First-principles data

Crystal & Symmetry & Method & Remark & Enthalpy of formation [eV/atom] \\
\hline
Al6Cu2CoPt & #156 & vdW-DF-cx & doubtful: it includes the strain energy of another functional's geometry & -0.45 \\